transition-state theory on r²SCAN+rVV10 gives tricarbonyl(2,3-dimethylbutadiene)ruthenium adsorbed on adsorbate-free amorphous HfO2 (in-plane cell area 1.19 nm²) (remark: one patch of a glass that a learned potential made) a molecular desorption activation energy from the local Arrhenius slope at 250 °C of 1.26 eV, a log₁₀ of the Arrhenius prefactor for desorption of the intact molecule, in s⁻¹, at 250 °C of 18.8, a log10 of the rate coefficient for molecular desorption in s⁻¹ at 150 °C of 3.7, a log10 of the rate coefficient for molecular desorption in s⁻¹ at 250 °C of 6.6, a log10 of the rate coefficient for molecular desorption in s⁻¹ at 350 °C of 8.6 and a log10 of the rate coefficient for molecular desorption in s⁻¹ at 450 °C of 9.9.